Simulation summary

| crystal | symmetry | theory | result |
|---|---|---|---|
| UH₈C₁₄O₆ | C2/m | r²SCAN+rVV10 | electron mass (along b) 16 m_e; electron mass (along c) 21 m_e |
| Cr1 O6 Sc3 | R3̄ | r²SCAN+U | electron mass (in the ab plane) 4.5 m_e; electron mass (along c) 2.9 m_e |